Formula  Symmetry  Case  Functional  Remark  Formation energy [eV per atom]
Sc2InN3  C2/m  C2/m order with 44% unlike pairs  PBE  doubtful: it includes the strain energy of another functional's geometry  -1.18